Computed values

compound  symmetry  case  method  displacement of Si from the lattice site [Å]
ZnInGaO$_4$ (indium gallium zinc oxide)  #160  silicon incorporated on the zinc sublattice (Si$_\text{Zn}$), ordered model, q = +2  r²SCAN  0.11
zinc-blende indium phosphide  #216  silicon incorporated on the phosphorus sublattice (Si$_\text{P}$), net charge -1 e  r²SCAN  0.00
corundum (alumina)  -  silicon incorporated on the aluminum sublattice (Si$_\text{Al}$), net charge -1 e  r²SCAN  0.32
gallium antimonide-I  -  silicon incorporated on the gallium sublattice (Si$_\text{Ga}$), net charge +1 e  r²SCAN  0.00